Calculated properties

When hexagonal MoSeTe [P63mc, #186] is calculated with PBE+D3(BJ), the cell volume per atom is 21.8 A^3/atom.
We ran MACE-MPA-0 (machine-learned potential) on orthorhombic Sc2AuGaGe2 (scandium gold gallium germanide) [Pmm2, #25] (remark: without LO-TO splitting) and found that its ω_max(Γ) is 227 1/cm.